crystal  space group  method  remark  energy of mixing from CaF2 and CdF2 in the Fm-3m structure [meV/atom]
CaCdF$_4$  P4/mmm, #123  PBE  doubtful: the cell and its end members may not have kept one structure  1.322